Calculated properties

crystal & space group & system & theory & remark & result \\
\hline
a-Ta2O5 with an OH site density of 4.7 sites/nm² & - & bis(ethylcyclopentadienyl)ruthenium adsorbed on a full inhibitor layer of acetylacetone (enol) (bound by Hacac + OH* → C5H7O2* + H2O; 3.1 per nm²), cell footprint 1.27 nm² & transition-state theory on r2SCAN+rVV10 & not checked against measurements; crowded by its periodic images; one patch of a glass that a learned potential made; the slab has a lower form; with estimated vibrations & Arrhenius activation energy of molecular desorption (250 °C) 0.80 eV; log10 of the prefactor of molecular desorption in s⁻¹ (250 °C) 18.2; log10 of the rate constant of molecular desorption in s⁻¹ (150 °C) 8.7; log10 of the rate constant of molecular desorption in s⁻¹ (250 °C) 10.5; log10 of the rate constant of molecular desorption in s⁻¹ (350 °C) 11.8 \\
titanium nitride (TiN) & Fm-3m & close-packed B-type step (triangular microfacet) on the N-terminated (111) surface, unreconstructed single-layer step, vicinal (221) surface, terrace width 8.6 Å, most stable edge termination in PBEsol at mid-range chemical potentials, lowest-coordinated atom 3-fold N, deficit of 0.67 N atoms per period relative to bulk plus terraces & r2SCAN+rVV10 on rescaled PBEsol geometries & this method missed its lab check; the unreconstructed terrace may be unstable against steps & step formation energy per period (chemical potentials midway between the pure elements' limits) -210 meV; step formation energy per length (chemical potentials midway between the pure elements' limits) -70.3 meV/Å; step formation energy per period (Ti-rich, at pure Ti's chemical potential) -1574 meV; step formation energy per period (N-rich, at pure N's chemical potential) 1153 meV \\
BCl2 adsorbed on α-cristobalite SiO2(101) with 4.9 × 10¹⁴ single silanols per cm² & - & adsorbed without dissociation, 0.61/nm² & r2SCAN+rVV10 & at best metastable, as a reacted form is lower in r2SCAN+rVV10 & deformation energy of the surface 0.38 eV; deformation energy of the adsorbate 0.21 eV; interaction energy of the deformed adsorbate and surface -1.40 eV; nonlocal dispersion term of the adsorption energy -0.20 eV; zero-point energy change on adsorption 0.05 eV; highest harmonic wavenumber of the adsorbate 797 cm-1 \\
the reaction Rh(EtCp)(chd)* + O* → Rh(cyclo[CH2CHCHCHCHCH])(EtCp)* + OH* on Rh(211) & - & chd: 1,3-cyclohexadiene & harmonic transition-state theory on rev-vdW-DF2 & this method missed its lab check on barriers; a bond is so stretched that an adsorbate may be little more than its pieces; the barrier may be too low, as DFT didn't follow the whole path; a much lower path may exist & log10 of the backward rate constant in s⁻¹ (300 °C, per site at unit coverages) -17.4 \\